Formula & Symmetry & Case & Method & Remark & Result & observed \\
\hline
SbSeCl & P3m1, no. 156 & 2D sheet, 4 ML & TASK & doubtful & work function 3.8 eV & - \\
Ti$_5$MnIr$_6$ & P2/m, no. 10 & - & MACE-MPA-0 (machine-learned potential) & not the ground state & formation energy -0.8 eV per atom & - \\
PdAuCuSn$_2$ (11$\bar{2}$0) & P3m1, no. 156 & 8.8 Å thick layer & N12 & - & work function 4.1 eV & - \\
chalcopyrite cadmium tin arsenide & I$\bar{4}$2d, no. 122 & substitutional Sb on the Sn site, 1 out of 8 & BLYP & doubtful: it includes the strain energy of another functional's geometry & substitution energy 0.6 eV & - \\
Hf$_3$Ti$_2$Se$_8$Te$_2$ & - & substitutional S on the Se site (site 1 of 8) in a sheet, 1 out of 16 & optPBE-vdW & - & work function 5.3 eV & - \\
ScFeAl & Amm2, no. 38 & neutral vacancy on the Fe sublattice (site 2 of 3), 36-atom cell, chemical potentials of the pure elements & PBEsol & - & formation energy 1.3 eV & - \\
Mg$_2$GdNi$_9$ & R$\bar{3}$m, no. 166 & neutral vacancy on the Ni sublattice (site 3 of 3), 36-atom simulation cell & PBEsol & doubtful & net spin moment of the cell 25.15 μB & - \\
ZnSe (zinc selenide) & R3m, no. 160 & - & HSE06 & - & computed band gap 2.4 eV & ZnSe (cubic, F-43m): band gap 2.6 eV \\
BaZrSiO$_5$ & C2/c, no. 15 & substitutional K on the Ba site, 1 out of 4 & HISS & - & computed widest gap near the Fermi level 5.568 eV; computed gap between filled and empty levels 0.000 eV; net spin moment of the cell 1 μB; largest spin moment on one atom 0.282 μB & - \\
GeSi$_6$C$_6$Sn & Cm, no. 8 & neutral Li in an interstitial position, 42-atom simulation cell & r2SCAN & - & density of states within about 0.4 eV of the Fermi level 0.102 states/eV per atom & - \\
ZnGePAs & I212121 & Sn substituting for Ge, 1 in 8 & TM & doubtful: it includes the strain energy of another functional's geometry & substitution energy 0.0 eV & - \\
Ni$_2$AgAl$_3$ & P4/mmm, no. 123 & - & r2SCAN & - & lattice constant a 2.858 Å; lattice constant c 9.706 Å; density 6.415 g/cm³; mean distance to the nearest neighbour 2.530 Å; mean distance from Ni to its 8 nearest neighbours 2.476 Å & - \\
Cu$_6$Zn$_5$Ge & P2/m, no. 10 & - & PET-OMat-S (machine-learned potential) & - & lowest optical phonon at the zone centre (negative if imaginary) 80.83 cm⁻¹ & - \\
CaAu$_2$In$_2$ & P$\bar{1}$, no. 2 & substitutional Tl on the In site (5-fold site), 1 out of 12 & r2SCAN & - & lattice constant a 4.813 Å; lattice constant b 5.353 Å; lattice constant c 9.445 Å; mean distance from the doped site to its 5 nearest neighbours 2.933 Å; change in volume per atom 0.409 % & - \\
Sr2ScAu4Ga3 & P-4m2 & neutral Au-on-Ga antisite (5-fold site), 30-atom cell, from the pure elements & r2SCAN & - & formation energy 0.3 eV & - \\
ordered In$_{0.8}$Ga$_{0.2}$As & I$\bar{4}$m2, no. 119 & - & PBEsol & - & bulk modulus 58 GPa & - \\